DFT results

Q: What does hybrid DFT (HSE06) give for monoclinic Be$_2$Pb$_5$S$_5$Se$_2$ in Cm?
A: The calculated minimum direct band gap is 1.689 eV.

Task: estimate the HSE06@PBE result for monoclinic InGa$_3$P$_2$As$_2$ in Cm.
Answer: calculated bandgap 1.43 eV

Q: What does PET-OMAD-S+D3(BJ) (machine-learned potential) give for BeZn2Se2Te in P3m1 (+0.75% biaxial strain in the (10-10) plane)?
A: The atomic volume is 21.7 A^3/atom.

Task: estimate the HSE06+D3 result for monoclinic SnPtSSe$_3$ in Cm.
Answer: atomic volume 23.1 A^3/atom

Task: estimate the DFT (r2SCAN) result for tetragonal Lu$_4$SbSe$_3$ in I4/mmm.
Answer: bulk modulus B 84 GPa

Task: estimate the M08-SO result for Ga2S3 in R-3m (at 1.5 GPa).
Answer: calculated minimum direct band gap 3.708 eV
Experimentally, Ga2S3 (Cc) at ambient pressure has a band gap of 3.2 eV.

Q: What does DFT (PBEsol) give for rhombohedral CsSrCaO$_6$Br in R3 (remark: doubtful: two programs disagree under PBEsol)?
A: The enthalpy of formation is -1.39 eV/atom.

Q: What does DFT (PBEsol) give for InNbO4 in P2/c (-0.8% uniaxial strain along [100])?
A: The calculated bandgap is 3.24 eV.